According to r2SCAN meta-GGA, monoclinic nickel tungsten sulfide NiWS4 (space group No. 13) (remark: without LO-TO splitting) has a highest-frequency Γ mode without LO–TO splitting of 427 cm-1.

According to r2SCAN meta-GGA, trigonal ordered Ba0.5Ca0.5AuAg (space group No. 164) (at p = 8 GPa) (remark: without LO-TO splitting) has a highest-frequency Γ mode without LO–TO splitting of 206 cm-1.

According to DFT (PBEsol), palmierite-type Sr3V2O8 ((0001) biaxial strain, ε = -3.6%) (remark: without LO-TO splitting) has a highest-frequency Γ mode without LO–TO splitting of 906 cm-1.

According to HSE06 hybrid DFT, Mn2AlB2 MAB phase (space group No. 65) ((001) biaxial strain, ε = +3%) (remark: doubtful: it relaxed to a cell whose proportions differ from the given one's by over 8%; without LO-TO splitting) has a highest-frequency Γ mode without LO–TO splitting of 888 cm-1.

At the r2SCAN+rVV10 level, trigonal Sn2PtSSe5 (space group No. 156) (at p = 6 GPa) (remark: without LO-TO splitting) shows a highest-frequency Γ mode without LO–TO splitting of 320 cm-1.

At the r2SCAN meta-GGA level, monoclinic MgAgSe2O6 (space group No. 12) (uniaxial strain ε = +1.2% along [100]) (remark: without LO-TO splitting) shows a highest-frequency Γ mode without LO–TO splitting of 920 cm-1.

At the DFT (PBEsol) level, KMgCuS2 (space group P2/c) (+3% shear strain between [001] and [010]) (remark: without LO-TO splitting) shows a highest-frequency Γ mode without LO–TO splitting of 420 cm-1.

According to DFT (PBEsol), monoclinic BaHfN2O8 (space group No. 12) (remark: without LO-TO splitting) has a highest-frequency Γ mode without LO–TO splitting of 1074 cm-1.